CaAu6Ge2 (P4/mmm, #123), neutral gold vacancy (VAu) (14-fold site), 36-atom cell
functional: r2SCAN
average outward movement of the atoms coordinating the defect site: -0.039 Å
largest displacement of a host atom: 0.115 Å

BaSr3Po4 (Pm-3m, #221)
functional: r2SCAN
E_form: -1.79 eV atom⁻¹

Ti3MoCo2Si2Ge (Pm, #6)
functional: LDA
remark: doubtful: it includes the strain energy of another functional's geometry
mixing enthalpy with respect to Amm2 Ti3MoCo2Si3 and Amm2 Ti3MoCo2Ge3: -18.25 meV atom⁻¹

YRhGa (Pnma, #62), neutral gallium-on-rhodium antisite (GaRh), 24-atom cell
functional: HSE06
DOS within ~0.4 eV of EF: 0.411 states/eV per atom